DFT results

With HSE06 hybrid DFT, we obtain for C on Si's site next to a vacancy of N in β-Si3N4 (P63/m) (charge -2, spin 1/2, on the N site with 3 Si at a mean 1.74 Å, about C1 symmetry, nucleus: N with 1 C at 1.45 Å and 2 Si at 1.72 to 1.75 Å, 1.45 Å from the atom with the most spin) a principal ¹⁴N hyperfine value (smallest in size) of -0.44 MHz, a principal ¹⁴N hyperfine value (middle in size) of -1.07 MHz, a principal ¹⁴N hyperfine value (largest in size) of 3.56 MHz and a core-polarization part of the isotropic ¹⁴N hyperfine coupling of -0.40 MHz. With HSE06 hybrid DFT, we obtain for Mg on Ga's site next to a vacancy of Ga in wurtzite GaN (P63mc) (charge -1, spin 3/2, about C1 symmetry, nucleus: N with 3 Ga at 1.93 Å, 3.51 Å from the atom with the most spin) a principal ¹⁴N hyperfine value (smallest in size) of -0.03 MHz, a principal ¹⁴N hyperfine value (middle in size) of -0.07 MHz, a principal ¹⁴N hyperfine value (largest in size) of 36.6 MHz and a core-polarization part of the isotropic ¹⁴N hyperfine coupling of -12.5 MHz. With HSE06 hybrid DFT, we obtain for a nitrogen-on-aluminum antisite defect in aluminum nitride (charge -1, spin 1/2, about Cs symmetry, nucleus: N with 4 Al at 1.80 to 2.22 Å, 2.7 Å from the atom with the most spin) a principal ¹⁴N hyperfine value (smallest in size) of 1.10 MHz, a principal ¹⁴N hyperfine value (middle in size) of 1.13 MHz, a principal ¹⁴N hyperfine value (largest in size) of 5.48 MHz and a core-polarization part of the isotropic ¹⁴N hyperfine coupling of -1.25 MHz.